Simulation summary

CuAgS in Pnma, Cl incorporated on the S sublattice (Cl_S), 1 in 8 / r2SCAN / average distance from the impurity site to the 5 nearest atoms: 2.749 Å / relative variation of the volume per atom: 2.524 %
ReCs₂Cl₆ in Fm-3m, neutral Re vacancy (V_Re), 36-atom cell / r2SCAN / total spin magnetic moment of the cell: 7 Bohr magnetons / maximum local spin moment: 1.729 Bohr magnetons
rock-salt HfC in Fm-3m, Zr incorporated on the Hf sublattice (Zr_Hf), 1 in 16 / optB88-vdW (remark: doubtful: it includes the strain energy of another functional's geometry) / energy of substitution: 0.16 eV
Sn3S2Se4 in Cm / MACE-MPA-0+D3(BJ) (machine-learned potential) / cell volume per atom: 24.5 Å^3/atom